Computed values

Crystal & System & Theory & Remark & Activation barrier relative to the adsorbed state [eV] & TS energy relative to separated reactants [eV] \\
\hline
α-cristobalite SiO$_{2}$(101) with a surface Si-H density of 4.9 nm⁻² & reaction Si-H* + MoOCl4 → Si-(MoOCl4·H)*, supercell area of 1.63 nm² & r²SCAN+rVV10 & this method missed its lab check on barriers & 1.27 & 0.77 \\